Within transition-state theory on optB88-vdW//r²SCAN+rVV10, the reaction HfCp(OMe)3 → C8H13HfO3* + H* (by C-H scission; HfCp(OMe)3 = (cyclopentadienyl)trimethoxohafnium) at a full inhibitor layer of aniline (bound by aniline → C6H6N* + ½ H2; 2.7 per nm²) on bare W(110) (1.48 nm² cell, gas at 10 Pa) (remark: not checked against measurements; with estimated vibrations) is found to have a base-10 logarithm of the unimolecular rate constant from the adsorbed state in s⁻¹ at 250 °C of -3.3.
H2 adsorbed on amorphous Ta2O5 (4.7 OH per nm²) with Mo(NtBu)2(NMe2)2 chemisorbed at a surface O-H site as O-Mo(NtBu)2(NMe2)* after loss of one dimethylamine molecule (1.27 nm² cell, gas at 10 Pa) was studied in transition-state theory on rev-vdW-DF2//r²SCAN+rVV10 (remark: not checked against measurements; one patch of a glass that a learned potential made; the reference surface relaxed to a lower form; the slab has a lower form), where its log10 of the equilibrium fractional coverage by the intact molecule at 250 °C, ignoring reactions equals -7.9.
The reaction C12H28NSi* → CH3* + C11H25NSi* at a full inhibitor layer of (dimethylamino)dimethyl(octyl)silane (bound by SiMe2(nOct)(NMe2) → SiC12H28N* + ½ H2; 1.1 per nm²) on pristine TiN(100) (1.78 nm² cell) was studied in r²SCAN+rVV10 (remark: this method missed its lab check on layers' densities and losses; a higher saddle may lie on the way; the saddle may be that of another motion), where its activation barrier equals 1.92 eV.
Within ωB97M-V//r²SCAN+rVV10, (cyclopentadienyl)tris(dimethylamido)hafnium adsorbed on a full inhibitor layer of (dimethylamino)dimethyl(octyl)silane (bound by SiMe2(nOct)(NMe2) + H* → SiC10H23* + C2H7N; 2.8 per nm²) on non-crystalline SiO2 with 4.1 surface OH groups per square nanometer (1.45 nm² cell) (remark: not checked against measurements; one patch of a glass that a learned potential made; the slab has a lower form) is found to have a non-dissociative adsorption energy (negative if bound) of -1.24 eV.
Trimethylgallium adsorbed on a full inhibitor layer of aniline (bound by aniline + OH* → C6H6N* + H2O; 4.2 per nm²), less one molecule per cell, on amorphous HfO2 with 6.7 OH per nm² (1.19 nm² cell) was studied in optB88-vdW//r²SCAN+rVV10 (remark: not checked against measurements; one patch of a glass that a learned potential made), where its non-dissociative adsorption energy (negative if bound) equals -0.80 eV.
Within transition-state theory on r²SCAN+rVV10, the reaction APTES → SiC9H23NO3* (in which the surface's N-Si bond parts; APTES = (3-aminopropyl)triethoxysilane) on amorphous Si3N4 film surface with NH2 and NH site densities of 4.3 and 4.3 nm⁻², respectively (1.16 nm² cell, gas at 10 Pa) (remark: this method missed its lab check on sticking probabilities; crowded by its periodic images; its edge-sharing tetrahedra may be unusually reactive; one patch of a glass that a learned potential made; other bonds change too; the product can fall back, so it assumes a further step that takes 1 s; the slab has a lower form) is found to have a log10(r_net / s⁻¹) per site at 450 °C, competing reactions neglected of -5.4.
The reaction Ru(EtCp)2 → Ru(EtCp)* + EtCp* (Ru(EtCp)2 = bis(ethylcyclopentadienyl)ruthenium) at a full inhibitor layer of (dimethylamino)trimethylsilane (bound by SiMe3(NMe2) + H* → SiC3H9* + C2H7N; 2.8 per nm²) on hydroxylated wz-ZnO(0001) slab with a bridging OH surface density of 5.6 nm⁻² (1.44 nm² cell, gas at 10 Pa) was studied in transition-state theory on optB88-vdW//r²SCAN+rVV10 (remark: not checked against measurements; from a constrained structure, not a true saddle; other bonds change too; the polar slab has an unscreened field; with estimated vibrations), where its base-10 logarithm of the unimolecular rate constant from the adsorbed state in s⁻¹ at 250 °C equals -42.4.
Within transition-state theory on optB88-vdW//r²SCAN+rVV10, the reaction Ru(tmm)(CO)3 → Ru(tmm)(CO)2* + CO (Ru(tmm)(CO)3 = tricarbonyl(trimethylenemethane)ruthenium) on Si(100)-(2×1):Cl with one Cl per dimer atom (1.18 nm² cell, gas at 10 Pa) (remark: r2SCAN+rVV10 missed its lab check on sticking probabilities) is found to have an Arrhenius activation energy at 250 °C, relative to the adsorbed state of 1.72 eV, a base-10 logarithm of the unimolecular rate constant from the adsorbed state in s⁻¹ at 250 °C of -2.6, a log10(k_rev/s⁻¹) at 250 °C of 8.2 and a log10 of the reaction probability per surface collision at 250 °C of -15.9.
Within transition-state theory on r²SCAN+rVV10, the reaction O-[C6H11]* + Ru(EtCp)2 → O-Ru(EtCp)* + [C6H11]EtCp (Ru(EtCp)2 = bis(ethylcyclopentadienyl)ruthenium) at a full inhibitor layer of 3-hexyne (bound by hexyne + H* → C6H11*; 2.8 per nm²) on wurtzite CoO(0001) with 5.7 bridging OH per nm² (a model of cobalt's native oxide) (1.40 nm² cell, gas at 10 Pa) (remark: not checked against measurements; from a constrained structure, not a true saddle; the final products' energy is unknown; with estimated vibrations) is found to have a log10(r_net / s⁻¹) per site at 150 °C, competing reactions neglected of -67.9, a log10(r_net / s⁻¹) per site at 250 °C, competing reactions neglected of -55.1 and a log10(r_net / s⁻¹) per site at 350 °C, competing reactions neglected of -46.4.
The reaction Ge-H* + Si3H8 → Ge-SiH(SiH3)2* + H2 on 2×1 reconstruction of the Si0.5Ge0.5 (100) surface terminated with one hydrogen per dimerized atom (1.22 nm² cell) was studied in r²SCAN+rVV10 (remark: this method missed its lab check on barriers; one random arrangement of the alloy), where its energy barrier with respect to the adsorbed state equals 1.91 eV and its energy of the transition state with respect to the separated reactants equals 1.46 eV.
Within optB88-vdW//r²SCAN+rVV10, the reaction RuCp2 → Ru(C5H5)* + C5H5* (RuCp2 = bis(cyclopentadienyl)ruthenium) on H-terminated Ru(0001) with one H atom in every fcc hollow (1.01 nm² cell) (remark: not checked against measurements) is found to have a reaction energy before product desorption, relative to the separated reactants, with the surface annealed of 0.11 eV.
Within transition-state theory on ωB97M-V//r²SCAN+rVV10, the reaction Ru(cymene)(chd) → Ru(cymene)* + chd (Ru(cymene)(chd) = (1,3-cyclohexadiene)(p-cymene)ruthenium) on amorphous Al2O3 with 7.2 OH per nm² (1.11 nm² cell, gas at 10 Pa) (remark: r2SCAN+rVV10 missed its lab check on sticking probabilities; a lower path may exist; crowded by its periodic images; includes a surface proton's move; one patch of a glass that a learned potential made; other bonds change too; the adsorbed product is no minimum; the products lie above the transition state; the saddle may be that of another motion; the slab has a lower form) is found to have a log10(r_net / s⁻¹) per site at 150 °C, competing reactions neglected of -26.7, a log10(r_net / s⁻¹) per site at 250 °C, competing reactions neglected of -20.2, a log10(r_net / s⁻¹) per site at 350 °C, competing reactions neglected of -16.4 and a log10(r_net / s⁻¹) per site at 450 °C, competing reactions neglected of -13.7.
Within r²SCAN+rVV10, the reaction Hf(NMe2)4 → C8H23HfN4* + H* (by C-H scission; Hf(NMe2)4 = tetrakis(dimethylamido)hafnium) at a full inhibitor layer of butanethiol (bound by BuSH → C4H9S* + H*; 4.4 per nm²), less one molecule per cell, on bare NiSi(010), in the setting Pnma, whose b is the shortest axis (1.13 nm² cell) (remark: the inhibitors move aside, over an unknown barrier; the reference layer relaxed to a lower form; the slab has a lower form) is found to have a reacting C–H bond distance at the saddle point of 2.15 angstrom, a reacting H–Ni bond distance at the saddle point of 1.60 angstrom and a reacting C–Si bond distance at the saddle point of 3.44 angstrom.
The reaction Ru(cymene)(chd·H)* + H2 → RuH(cymene)* + chd·H2 on AlN(0001), with NH2 on three in four of the top Al atoms and NH3 on the rest, carrying the product of N-H* + Ru(cymene)(chd) → N-Ru(cymene)(chd·H)* (1.00 nm² cell) was studied in HSE06-D3(BJ)//r²SCAN+rVV10 (remark: not checked against measurements; a higher saddle may lie on the way; a lower path may exist; the polar slab has an unscreened field; the precursor's own reaction is doubtful), where its energy of the transition state with respect to the separated reactants equals 1.02 eV and its maximum activation energy from any minimum along the reaction path equals 0.20 eV.
The reaction C4H11O3Si* + H2O → Si(nBu)(OH)3 + OH* at a full inhibitor layer of butyltrihydroxysilane (bound by Si(nBu)(OH)3 → SiC4H11O3* + ½ H2; 5.4 per nm²) on bare Cu(111) (1.48 nm² cell, gas at 10 Pa) was studied in transition-state theory on optB88-vdW//r²SCAN+rVV10 (remark: r2SCAN+rVV10 missed its lab check on layers' densities and losses), where its Arrhenius activation energy of the gaseous product's desorption step, 250 °C equals 1.19 eV and its log10 of the rate coefficient for desorption of the gaseous product in s⁻¹ at 250 °C equals 9.9.
Within transition-state theory on rev-vdW-DF2//r²SCAN+rVV10, the reaction EtOH → OEt* + H* (by O-H scission, on the surface's metal atoms; EtOH = ethanol) on bare TaN(100) (cubic, distorted) (1.54 nm² cell, gas at 10 Pa) (remark: this method missed its lab check on sticking probabilities; a structure isn't fully relaxed; its electronic state is in doubt; the ideal slab's distortion is peculiar to this cell) is found to have a log10(r_net / s⁻¹) per site at 150 °C, competing reactions neglected of 4.6, a log10(r_net / s⁻¹) per site at 250 °C, competing reactions neglected of 4.4, a log10(r_net / s⁻¹) per site at 350 °C, competing reactions neglected of 4.0 and a log10(r_net / s⁻¹) per site at 450 °C, competing reactions neglected of 3.6.